Calculated properties

Crystal, Symmetry, System, Theory, Remark, Result
SnZnTe2, "P6_3mc, No. 186", "atomically thin sheet, 2-layer-thick film", TM, doubtful, ionization potential 5.69 eV
Zn6S2Se3Te, "Cm, No. 8", "phosphorus incorporated on the selenium sublattice (site 2 of 3), 1 out of 9", HSE06, doubtful: it includes the strain energy of another functional's geometry, substitution energy 2.30 eV
Mo3S5Te, -, "iodine incorporated on the sulfur sublattice (site 3 of 5) in a sheet, 1 out of 15", HSE06, doubtful, computed widest gap near the Fermi level 0.826 eV; computed gap between filled and empty levels 0.826 eV
VMoSi, "P-62m, No. 189", "(10-10) facet, t_film = 11.5 Å", r2SCAN+SOC, -, computed band gap 0.00 eV
Mg2YPt9, P4/mmm, "In substituting for Mg, 1 in 4", PBEsol, -, density of states within about 0.4 eV of the Fermi level 0.728 states/eV per atom
Ag3Zn4Al4, "P-1, No. 2", -, PET-OMAD-S (machine-learned potential), -, shear modulus (Hill average) 18.92 GPa; Young's modulus (Hill average) 53.02 GPa; Poisson's ratio (Hill average) 0.401; longitudinal speed of sound in a polycrystal 4.116 km/s; transverse speed of sound in a polycrystal 1.673 km/s; elastic Debye temperature 226.3 K
Y2FeNiGe4, "Amm2, No. 38", -, MACE-MPA-0 (machine-learned potential), -, energy of formation -0.60 eV per atom
Np4SO3, "Pm-3m, No. 221", -, SevenNet-l3i5 (machine-learned potential), -, shear modulus (Hill average) 30.07 GPa; Young's modulus (Hill average) 83.28 GPa; highest zone-centre vibration of the computed cell 249.9 cm⁻¹; energy of mixing from NpS and NpO in the Fm-3m structure 464.3 meV/atom; Poisson's ratio (Hill average) 0.385; longitudinal speed of sound in a polycrystal 3.662 km/s
Pb4S2SeTe, "P-1, No. 2", "arsenic incorporated on the tellurium sublattice, 1 out of 4", PET-MAD-S 1.6 (machine-learned potential), -, substitution energy 0.82 eV
Hf3ZrCN3, Pm-3m, "neutral N vacancy, 32-atom cell", SG4, -, density of states within about 0.4 eV of the Fermi level 0.287 states/eV per atom
AgCuSb, "P4/nmm, No. 129", "silicon incorporated on the antimony sublattice, 1 out of 8", PBEsol, -, substitution energy 0.40 eV
NiAl, "P3m1, No. 156", "(11-20) facet, t_film = 5.4 Å", MACE-MPA-0 (machine-learned potential), -, surface energy 1.54 J/m²
Co7Cu3, "P-6m2, No. 187", -, EAM (force field), -, bulk modulus 158 GPa
oP10-FeB4, -, "copper incorporated on the iron sublattice, 1 out of 8", HSE06, -, density of states within about 0.4 eV of the Fermi level 0.162 states/eV per atom
HfNbSn2S8, "Pm, No. 6", "atomically thin sheet, 1 layer thick", HSE06+D3(BJ), -, computed band gap 0.00 eV
SrAl3Si, I4mm, "Zn substituting for Si, 1 in 5", optB88-vdW, -, density of states within about 0.4 eV of the Fermi level 0.325 states/eV per atom
InGa3Al4N8, "P3m1, No. 156", "zinc incorporated on the aluminum sublattice (site 4 of 4), 1 out of 12", r2SCAN, doubtful, net spin moment of the cell 0.280 μB; largest spin moment on one atom 0.038 μB
chalcopyrite ZnGeP2, -, "titanium incorporated on the germanium sublattice, 1 out of 8", r2SCAN, -, substitution energy -0.63 eV
ZrTiSe3Te, "P3m1, No. 156", "neutral tellurium on the titanium site, 54-atom supercell, referenced to the pure elements", vdW-DF2, doubtful: it includes the strain energy of another functional's geometry, defect formation energy 4.27 eV
SnSi6, "C2/m, No. 12", "neutral vacant tin site, supercell size: 42 atoms, chemical potential limit: Sn-rich", r2SCAN, doubtful, defect formation energy 2.37 eV
cubic spinel ZnV2O4, -, "platinum incorporated on the vanadium sublattice, 1 out of 8", HSEsol, not the ground state, density of states within about 0.4 eV of the Fermi level 0.000 states/eV per atom; net spin moment of the cell 13 μB; largest spin moment on one atom 1.646 μB
hexagonal La2O3, -, "vanadium incorporated on the lanthanum sublattice, 1 out of 18", WC, -, net spin moment of the cell 2 μB; largest spin moment on one atom 1.739 μB
Zr2TiNbN4, "P4mm, No. 99", "neutral vacant titanium site, 32-atom supercell, referenced to the pure elements", r2SCAN, doubtful, defect formation energy 2.33 eV
Nb4AlGeC2, P-6m2, "Bi substituting for Ge, 25% Bi", optB86b-vdW, -, density of states within about 0.4 eV of the Fermi level 0.447 states/eV per atom
HoNiGe2, "Cmcm, No. 63", "(001) facet, t_film = 4.1 Å", PET-OMat-S (machine-learned potential), -, surface energy 1.02 J/m²
WMoGeSi3, "P4/mmm, No. 123", "iron incorporated on the tungsten sublattice (next to 2 Ge and 8 Si), 1 out of 8", PET-OMat-S (machine-learned potential), -, substitution energy 0.95 eV
HfSTe, "P-3m1, No. 164", "bismuth incorporated on the tellurium sublattice, 1 out of 8", optB88-vdW, -, density of states within about 0.4 eV of the Fermi level 0.316 states/eV per atom
ZrGeO4, "I4_1/amd, No. 141", -, r2SCAN, -, mean electron mass 0.63 electron masses
Mg2Ge2S3Te3, "Cm, No. 8", -, MACE-MPA-0 (machine-learned potential), doubtful: it relaxed to a cell whose proportions differ from the given one's by over 8%, energy of formation -0.43 eV per atom
CaLa4Se5, "I4/m, No. 87", "neutral calcium on the lanthanum site, 30-atom supercell, referenced to the pure elements", PET-MAD-S 1.6 (machine-learned potential), -, defect formation energy 0.10 eV
CaZnGe, "P-6m2, No. 187", -, r2SCAN, -, density of states within about 0.2 eV of the Fermi level 0.229 states/eV per atom
HfZrS4, "C2/c, No. 15", -, rev-vdW-DF2, -, volume 22.2 Å³ per atom